Calculated properties

Task: estimate the RPBE result for orthorhombic Sr$_2$Cd$_3$(010) surface (Cmcm, No. 63) (remark: relaxed again to a volume 8% larger than its try's).
Answer: O adsorption energy (RPBE) -1.31 eV

Q: What does hybrid DFT (HSE06) give for cubic KSbO$_3$ (potassium metaantimonate) (Fd$\bar{3}$m, No. 227)?
A: The computed band gap is 3.22 eV.